{"formula": "magnesium iodide (0001) [P-3m1] grown on SrN2O6(111) [Pa-3]", "xc": "r2SCAN+rVV10", "work of separation [J/m²]": 0.141, "shortest distance across [Å]": 3.39, "interface dipole [eV]": -0.0612}
{"formula": "silica(001) [P4_12_12] grown on beryllium selenide (110) [F-43m]", "xc": "r2SCAN+rVV10", "work of separation [J/m²]": 1.77, "shortest distance across [Å]": 1.46, "interface dipole [eV]": 2.11}
{"formula": "In0.25Ga0.75As0.8125P0.1875–In0.4375Al0.3125Ga0.25P heterointerface, coherently strained to (001)-oriented GaAs", "xc": "HSE06 + SOC", "hole barrier from the first layer into the second [eV]": 0.644, "calculated first layer's gap [eV]": 1.17}
{"formula": "GaOSc3", "sg": "Pm-3m, cubic", "xc": "r²SCAN", "net moment [μB/atom]": 0.00}